Computed values

- RbMnP2O7(001) surface in P21/c, half a layer of O termination above O, Rb, P, PO, O, Mn2O6, O, PO, P, Rb, O and 2 O: r2SCAN+U μ_loc (topmost Mn atoms) 3.33 Bohr magnetons